Computed values

| formula | symmetry | case | theory | D(E) averaged from about 0.4 eV below to about 0.4 eV above E_F [states/eV per atom] |
|---|---|---|---|---|
| hafnium tantalum niobium nitride Hf3Ta2NbN6 | P3m1 | carbon substituting for nitrogen (C_{N}) (site 4 of 6), 1 out of 24 | PBEsol | 0.295 |
| titanium platinum nickel silicide TiPt4Ni3Si8 | Pm | gold substituting for platinum (Au_{Pt}) (site 2 of 4), 1 out of 8 | HSE06 | 0.289 |